Relaxed structures from a DFT study of one Cl atom on free-standing graphene with a six-atom hole (one ring)

They can include metastable forms, forms that only their symmetry keeps from distorting, and reference structures, such as a clean host or a free molecule. Many lattices were held, and may come from another functional. Learned potentials proposed many of the starting structures, and made any amorphous part.

A sheet (66 C and 1 Cl atoms, net moment 1 μB), relaxed in r2SCAN+rVV10:
67
Lattice="14.7365 0 0 -7.3683 12.7622 0 0 0 14" pbc="T T F"
C 3.698 0.686 6.62
C 6.155 0.683 6.614
C 8.599 0.683 6.61
C 11.057 0.686 6.611
C 2.547 1.436 6.614
C 4.93 1.399 6.612
C 7.377 1.394 6.608
C 9.824 1.399 6.605
C 12.207 1.436 6.604
C 2.471 2.808 6.613
C 4.925 2.814 6.614
C 7.377 2.817 6.614
C 9.829 2.814 6.607
C 12.282 2.808 6.605
C 0.008 2.896 6.606
C -1.217 3.52 6.609
C 1.233 3.519 6.613
C 3.703 3.524 6.619
C 6.154 3.526 6.623
C 8.599 3.526 6.619
C 11.05 3.525 6.612
C -1.219 4.943 6.623
C 1.235 4.943 6.626
C 3.696 4.944 6.637
C 8.601 4.94 6.648
C 11.057 4.944 6.631
C -2.451 5.649 6.636
C 0.008 5.646 6.631
C 2.467 5.649 6.641
C 0.008 7.067 6.643
C 0.008 9.894 6.639
C 0.009 11.318 6.628
C 2.449 11.311 6.647
C -1.211 12.028 6.626
C 1.228 12.028 6.623
C 3.678 12.019 6.647
C 6.153 4.94 6.651
C 7.377 5.647 6.676
C 4.922 5.652 6.659
C 9.831 5.652 6.654
C -2.448 7.062 6.659
C 2.464 7.061 6.662
C 4.92 7.066 6.696
C 7.376 7.067 6.733
C 9.833 7.067 6.693
C -3.673 7.768 6.693
C -1.216 7.772 6.651
C 1.233 7.772 6.653
C 3.689 7.768 6.695
C -3.665 9.185 6.713
C -1.214 9.186 6.65
C 1.231 9.186 6.651
C 3.682 9.184 6.712
C -2.443 9.897 6.669
C 2.46 9.896 6.667
C -4.806 11.27 6.709
C -2.432 11.311 6.652
C 4.823 11.269 6.702
C -3.661 12.02 6.655
C 6.153 7.775 6.751
C 8.6 7.776 6.75
C -4.895 9.902 6.777
C 4.911 9.902 6.773
C 6.154 9.19 6.852
C 8.599 9.191 6.853
C 7.376 9.852 6.997
Cl 7.375 11.527 7.396

A sheet (66 C and 1 Cl atoms, net moment 1 μB), relaxed in r2SCAN+rVV10:
67
Lattice="14.7365 0 0 -7.3683 12.7622 0 0 0 14" pbc="T T F"
C 3.692 0.707 0.001
C 6.149 0.705 0.002
C 8.595 0.706 0.002
C 11.057 0.711 0.002
C 4.923 1.42 0.001
C 7.371 1.415 0.002
C 9.82 1.422 0.002
C 2.548 1.46 0.001
C 12.2 1.469 0.002
C 2.46 2.825 0.001
C 4.914 2.835 0.001
C 7.368 2.839 0.002
C 9.82 2.837 0.002
C 12.27 2.84 0.001
C -0.012 2.932 0.001
C 1.215 3.54 0.001
C 3.691 3.545 0.001
C 6.144 3.547 0.001
C 8.589 3.548 0.001
C -1.233 3.555 0.001
C 11.038 3.552 0.001
C -1.231 4.976 0.001
C 1.224 4.966 0.001
C 3.685 4.965 0.001
C 6.142 4.961 0.001
C 8.591 4.963 0.001
C 11.046 4.972 0.001
C -2.464 5.679 0.001
C -0.002 5.673 0.001
C 2.457 5.671 0.001
C 4.911 5.673 0.001
C 7.366 5.668 0.001
C 9.821 5.678 0.001
C -2.459 7.091 0.001
C -0.001 7.094 0.001
C 2.455 7.085 0.001
C 4.91 7.087 0.001
C 7.367 7.09 0.002
C 9.823 7.092 0.001
C -3.684 7.795 0.001
C -1.226 7.8 0.001
C 1.224 7.798 0.001
C 3.68 7.79 0.001
C 6.144 7.797 0.002
C 8.589 7.799 0.002
C -3.676 9.212 0.002
C -1.223 9.212 0.002
C 1.224 9.212 0.002
C 3.675 9.208 0.002
C 6.145 9.214 0.002
C 8.589 9.217 0.002
C -4.906 9.93 0.002
C -2.454 9.922 0.002
C 0.001 9.92 0.002
C 2.455 9.922 0.002
C 4.904 9.926 0.002
C 7.366 9.887 0.002
C -4.849 11.301 0.002
C -2.45 11.335 0.002
C 0.002 11.343 0.002
C 2.455 11.337 0.002
C 4.851 11.297 0.002
Cl 7.365 11.616 0.002
C -3.685 12.039 0.002
C 3.691 12.041 0.002
C -1.221 12.051 0.002
C 1.227 12.052 0.002
